Calculated properties

crystal	space group	method	volume [Å3/atom]
MnV2SbO8	Cmmm	r2SCAN+U	10.3
ScZrMn4	F-43m	r2SCAN meta-GGA	16.4
Sr3Ni4P4	Immm	r2SCAN meta-GGA	17.5
LaYAgSn	F-43m	r2SCAN meta-GGA	27.4